[HISS] wurtzite GaN in P63mc, Sc on Ga's site next to interstitial N, net spin 1 μB at charge +2 and 2 μB at charge +1: mass-weighted displacement ΔQ between charge states +2 and +1 = 3.45 amu^½ Å, max. atomic displacement, +2/+1 = 0.53 angstrom
[r2SCAN] theta-Al2O3 in C2/m, Mg on Al's site, on the Al site with 6 O neighbours at a mean 1.93 Å, net spin 1 μB at charge 0 and 0 μB at charge -1 (remark: depends on the cell's size): mass-weighted displacement ΔQ between charge states 0 and -1 = 0.31 amu^½ Å, max. atomic displacement, 0/-1 = 0.02 angstrom
[HSE06] a Ge vacancy near the interface of SiO2 on relaxed Si0.25Ge0.75(001), 3.3 Å into the Si0.25Ge0.75 from interface 2, at a site bonded to 3 Ge + 1 Si (remark: one site in one model; the defect moves or rebonds away from this site; a nearby site is lower; a lower state of another sort isn't counted; its rebonding leaves an atom further out short of a bond; not converged with the cell's size; this method missed its lab check; includes rebonding): mass-weighted displacement ΔQ between charge states -2 and -4 = 22.2 amu^½ Å
[r2SCAN] InGaZnO4 in P2/m, Li on Zn's site next to interstitial F, with its cations ordered, net spin 2 μB at charge 0 and 1 μB at charge -1 (remark: the same atoms are lower as another defect): mass-weighted displacement ΔQ between charge states 0 and -1 = 3.42 amu^½ Å, max. atomic displacement, 0/-1 = 0.22 angstrom
[HISS] CuAu-type In0.5Ga0.5As, Au atom occupying a Ga lattice site, spin state with total moment 0 μB for defect charge 0 and 1 μB for defect charge -1 (remark: the spin is unsure): mass-weighted displacement ΔQ between charge states 0 and -1 = 2.09 amu^½ Å, max. atomic displacement, 0/-1 = 0.07 angstrom
[HSE06] periclase (magnesium oxide), Os atom occupying a Mg lattice site, spin state with total moment 1 μB for defect charge +1 and 0 μB for defect charge 0: mass-weighted displacement ΔQ between charge states +1 and 0 = 1.05 amu^½ Å, max. atomic displacement, +1/0 = 0.09 angstrom
[HSE06] monoclinic zirconium dioxide, Ga atom occupying a Zr lattice site, spin state with total moment 1 μB for defect charge 0 and 0 μB for defect charge -1 (remark: the same atoms are lower as another defect): mass-weighted displacement ΔQ between charge states 0 and -1 = 3.19 amu^½ Å, max. atomic displacement, 0/-1 = 0.27 angstrom
[HISS] A-type lanthana, N atom occupying an O lattice site, spin state with total moment 1 μB for defect charge 0 and 0 μB for defect charge -1: mass-weighted displacement ΔQ between charge states 0 and -1 = 2.85 amu^½ Å, max. atomic displacement, 0/-1 = 0.08 angstrom
[HSE06] C_Hf near the a-HfO2/a-InGaZn4O7 interface, interface 1, depth 1.2 Å into a-HfO2, 5 oxygen neighbors (remark: one site in one model; a metastable level; includes a wider rearrangement of the stack; involves a charge at which the stack's own anions bond to each other; this method missed its lab check; includes rebonding): mass-weighted displacement ΔQ between charge states +2 and +1 = 13.2 amu^½ Å
[HSE06] O vacancy near the amorphous SiO2/β-Ga2O3(010) interface, 3.7 Å into the β-Ga2O3 layer from interface 1, site with 3 gallium neighbours (remark: one site in one model; this method missed its lab check; includes rebonding): mass-weighted displacement ΔQ between charge states +2 and 0 = 16.9 amu^½ Å
[HSE06] O_i near the a-Al2O3/a-SiO2 interface, 3.4 Å inward from interface 1 in amorphous Al2O3, bonded to 1 O + 1 Si at q = +1 and to 2 Si at q = -2 (remark: one site in one model; a metastable level; the defect moves or rebonds away from this site; its depth differs with its charge; this method missed its lab check; includes rebonding): mass-weighted displacement ΔQ between charge states 0 and -1 = 12.0 amu^½ Å
[HISS] ordered Hf0.5Zr0.5O2 in Pc, no. 7, oxygen–zirconium divacancy, O site, 2 Hf + 2 Zr neighbours at a mean 2.19 Å, net moment 0 μB at charge +2 and 1 μB at charge +1, metastable form at charge +1: mass-weighted displacement ΔQ between charge states +2 and +1 = 6.43 amu^½ Å, max. atomic displacement, +2/+1 = 1.06 angstrom